RbEuCr2O8 [C2/m] by r2SCAN → magnetic moment on the europium atom 5.94 μB
Ba2MnIr3O12 [R-3m] by r2SCAN → magnetic moment on the manganese atom -2.39 μB, magnetic moment on the iridium atom 0.60 μB
gadolinium(III) iodate [P21/c] by r2SCAN → magnetic moment on the gadolinium atom 6.86 μB
ZrNi4Au [F-43m] by r2SCAN → magnetic moment on the zirconium atom -0.07 μB, magnetic moment on the nickel atom 0.21 μB
Y2CoSi2 [C2/m] by r2SCAN → magnetic moment on the cobalt atom 0.93 μB
Cu3Cr4S8 [R3m] by r2SCAN → magnetic moment on the copper atom -0.10 μB
Ti4VCo5 [P4/mmm] by r2SCAN → magnetic moment on the vanadium atom 0.74 μB
BaCrPuN4 [P-1] by r2SCAN → magnetic moment on the chromium atom 0.12 μB, magnetic moment on the plutonium atom 3.64 μB
KSrUCl6 [P-31c] by r2SCAN+U → magnetic moment on the uranium atom 2.72 μB
FeNi4Cu3 [I4/mmm] by r2SCAN → magnetic moment on the iron atom 3.14 μB, magnetic moment on the nickel atom 0.54 μB
Tl3Sr2NpSe6 [C2/m] by r2SCAN+rVV10 → magnetic moment on the neptunium atom 2.68 μB
PaU2S6 [Immm] by r2SCAN → magnetic moment on the protactinium atom 0.27 μB, magnetic moment on the uranium atom 2.24 μB
CrRhSnO6 [P42nm] by r2SCAN+U → magnetic moment on the chromium atom 2.05 μB, magnetic moment on the rhodium atom -0.61 μB
Th4AmO10 [I4/mmm] by r2SCAN → magnetic moment on the americium atom 4.90 μB
Na2NpPuS4 [P2/m] by r2SCAN → magnetic moment on the neptunium atom 3.63 μB, magnetic moment on the plutonium atom 4.77 μB
Li2ScUS4 [P2/m] by r2SCAN → magnetic moment on the scandium atom 0.12 μB, magnetic moment on the uranium atom 2.36 μB
NbNi4Pt [F-43m] by r2SCAN → magnetic moment on the niobium atom -0.08 μB, magnetic moment on the nickel atom 0.30 μB
NbNi2Rh6 [C2/m] by r2SCAN → magnetic moment on the niobium atom -0.08 μB, magnetic moment on the nickel atom 0.57 μB
Ba2Sr6PdPt [Fm-3m] by r2SCAN → magnetic moment on the barium atom 0.09 μB
CsSn2VF8 [P-1] by r2SCAN+U → magnetic moment on the vanadium atom 1.54 μB
K2UCl5 [Pnma] by r2SCAN+U → magnetic moment on the uranium atom 2.73 μB
Sr2LaY [P4mm] by r2SCAN → magnetic moment on the lanthanum atom 0.06 μB, magnetic moment on the yttrium atom 0.43 μB
Hf2TiCu2Zn5 [P4/mbm] by r2SCAN → magnetic moment on the hafnium atom 0.04 μB, magnetic moment on the titanium atom 0.78 μB
Rb3Ag2MnBr8 [P-3m1] by r2SCAN+U+rVV10 → magnetic moment on the silver atom -0.09 μB, magnetic moment on the manganese atom 4.29 μB